r2SCAN predicts that the (01-1) surface of K2PbO2 [P-1] (ending in 2 K over K2PbO3, from the bulk band edges) has an ionization energy of 3.57 eV. r2SCAN gives the orthorhombic Cd1 S2 Zn1 (010) surface [Pmc21, orthorhombic] (outermost layer CdS, subsurface Zn, from the bulk band edges) an ionization energy of 6.13 eV. HSE06 gives the monoclinic Cu1 Fe1 O6 Y2 (010) surface [P21/c, monoclinic] (outermost layer 2 O, subsurface Y, from the bulk band edges) an ionization energy of 6.49 eV. r2SCAN+rVV10 predicts that the orthorhombic Br1 Dy1 S1 (013) surface [Pmmn, orthorhombic] (outermost layer Br, subsurface a half-occupied layer of S, Dy and Br, from the bulk band edges) (remark: 4f levels left out) has an ionization energy of 7.09 eV. r2SCAN+rVV10 predicts that the monoclinic Br4 Ga1 In1 (010) surface [P2/c, monoclinic] (outermost layer In, subsurface 2 Br and 4 Br, from the bulk band edges) has an ionization energy of 5.87 eV. r2SCAN gives the tetragonal Mg3 O4 Zn1 (001) surface [P4/mmm, tetragonal] (outermost layer MgO, subsurface MgO and MgO, from the bulk band edges) an ionization energy of 4.52 eV. HSE06 gives the cubic Co4 Cu1 Ga1 S8 (110) surface [F-43m, cubic] (outermost layer 2 S, subsurface 2 Co, from the bulk band edges) an ionization energy of 6.51 eV. r2SCAN+rVV10 gives the hexagonal Ag1 Ca1 Sb1 (10-10) surface [P63mc, hexagonal] (outermost layer a half-occupied layer of Ca, subsurface AgSb, from the bulk band edges) an ionization energy of 2.05 eV. HSE06 gives the tetragonal La2 O2 Pt1 (001) surface [I4/mmm, tetragonal] (outermost layer a half-occupied layer of Pt, subsurface La, from the bulk band edges) an ionization energy of 4.91 eV. r2SCAN gives the tetragonal Be1 S1 (110) surface [P42/mnm, tetragonal] (outermost layer a half-occupied layer of Be2S2, subsurface Be, from the bulk band edges) an ionization energy of 6.66 eV. r2SCAN+rVV10 predicts that the monoclinic B1 K3 P2 (110) surface [C2/c, monoclinic] (outermost layer P, subsurface K, from the bulk band edges) has an ionization energy of 3.81 eV. r2SCAN+rVV10 gives the monoclinic Ag2 Cd1 S1 Sn1 Te3 (11-1) surface [Cm, monoclinic] (outermost layer Ag, subsurface Te, from the bulk band edges) an ionization energy of 5.45 eV.